amino-functionalized (001) facet of monoclinic-phase HfO<sub>2</sub>, carrying 3.8 NH<sub>2</sub> bridges and 3.8 OH bridges per nm², surface O atom (bonded to 2 Hf, and to Si of the adsorbate; accepting an H bond from O; 0.3 Å below the adsorbate-free surface's top heavy atom) beside intact adsorbed SiF4, adsorption density 0.95 nm⁻² by r²SCAN on r²SCAN+rVV10 geometries (remark: the surface is metastable, as it has a lower form) → initial-state Bader charge of O (no core hole) -1.45 e, O Bader charge (core-hole state, incl. hole charge) -0.87 e
α-cristobalite SiO<sub>2</sub>(101) slab with single (Q3) silanols at a coverage of 4.9 nm⁻², surface O atom (bonded to H and Si, and to Ni of the adsorbate; donating an H bond to O; 0.3 Å below the adsorbate-free surface's top heavy atom) beside the adsorbed product of the step Ni(CO)4 → Ni(CO)3* + CO, adsorption density 0.61 nm⁻² by r²SCAN on r²SCAN+rVV10 geometries (remark: the product may have lower forms) → initial-state Bader charge of O (no core hole) -1.47 e, O Bader charge (core-hole state, incl. hole charge) -0.90 e